a mean-field microkinetic model on RPBE//rev-vdW-DF2 (worse than guessing on published processes) gives AB-type thermal ALD of Ru on Ru(0001) (A = Ru(C6H6)(chd), B = (CH3)2NNH2) (doses: 10 Pa for 2 s then 100 Pa for 10 s, with 5 s purges, chd: 1,3-cyclohexadiene) (remark: this model missed its lab check; the model has no sink for the precursor's carbon, so any that stays limits growth; no growth of Ru, with solid C favoured; that may be false, as this functional puts deposition too far uphill) a net Ru growth per cycle (100 °C) of 0.00 atoms/nm² and a net Ru growth per cycle (200 °C) of 0.00 atoms/nm².

a mean-field microkinetic model on r²SCAN+rVV10//rev-vdW-DF2 (worse than guessing on published processes) gives thermal ALD of RuSi on Ru/Si-terminated CsCl-type RuSi(110) from Ru(Me-amd)2(CO)2, then SiHCl3, then H2 (doses: 10 Pa for 2 s then 100 Pa for 10 s then 100 Pa for 10 s, with 5 s purges, Me-amd: N,N'-dimethylacetamidinate) (remark: this model missed its lab check; growth from the precursor alone may be false; the model has no sink for the precursor's carbon, so any that stays limits growth; some by-products' volatility is assumed; saturation is unsure, as dense layers rebuild the surface; self-limited growth; the amount may depend on the film's assumed reach) a net Ru growth per cycle (400 °C) of 1.0 atoms/nm² and a net Si growth per cycle (400 °C) of 1.4 atoms/nm².